Computed values

| formula | case | method | remark | result |
|---|---|---|---|---|
| monoclinic HfO2 | complex formed by F at the O position and Lu at the Hf position (F_O–Lu_Hf), O site surrounded by 3 Hf atoms averaging 2.08 Å away, m_tot(q = +1) = 1 μB, m_tot(q = 0) = 0 μB | DD-r2SCAN | such values missed their lab check | effective phonon energy at charge +1, +1/0 configuration coordinate 26 meV; reorganization energy in charge state 0, from the optimized geometry of charge state +1 1.40 eV; Huang–Rhys S of the final charge state 0 after a vertical transition at the geometry of charge state +1 43; effective phonon energy at charge 0, +1/0 configuration coordinate 28 meV; FWHM at 0 K of the luminescence from electron capture by a centre of charge +1 0.55 eV |
| reaction HI* → H* + I* on Si-terminated tetragonal MoSi2(112) precovered with 6.5 I per nm² | simulation cell of 1.24 nm² in the surface plane | rev-vdW-DF2 | not checked against measurements; the surface itself rearranges; the layer rearranges into a lower form than its reference; the layer rearranges into a higher form than its reference, and a lower one may exist; the layer has a lower arrangement that the search missed | reaction energy for separately adsorbed reactants and products -0.49 eV |